| crystal | symmetry | system | theory | result |
|---|---|---|---|---|
| cubic GaCo3 | Fm-3m, no. 225 | - | PBEsol | N(E) within ~0.2 eV of EF 1.231 states/eV per atom; ⟨vF⟩ 2.160 10⁵ m/s; spin polarization around the Fermi energy -64.68 %; maximum local spin moment 1.639 μ_B |
| monoclinic NiIrPt2Si4 | Pm, no. 6 | - | r2SCAN | N(E) within ~0.2 eV of EF 0.232 states/eV per atom |
| monoclinic SnGeC4 | Cm, no. 8 | - | r2SCAN | N(E) within ~0.2 eV of EF 0.171 states/eV per atom |
| orthorhombic AgF2 | Immm, no. 71 | - | MS-B86bl | N(E) within ~0.2 eV of EF 0.466 states/eV per atom; ⟨vF⟩ 2.404 10⁵ m/s |
| monoclinic ReVSe3Te | Pm, no. 6 | -3% biaxial strain parallel to (001) | mTASK | N(E) within ~0.2 eV of EF 0.219 states/eV per atom |
| orthorhombic ZnIrLaCa | Amm2, no. 38 | - | rev-vdW-DF2 | N(E) within ~0.2 eV of EF 0.694 states/eV per atom; ⟨vF⟩ 3.525 10⁵ m/s |
| Re3Pt | Pm-3m | - | HSE06 | N(E) within ~0.2 eV of EF 0.503 states/eV per atom; ⟨vF⟩ 6.923 10⁵ m/s |
| orthorhombic CeBaGe2 | Cmcm, no. 63 | - | HSE06 | N(E) within ~0.2 eV of EF 0.392 states/eV per atom; spin polarization around the Fermi energy 36.85 %; maximum local spin moment 1.060 μ_B |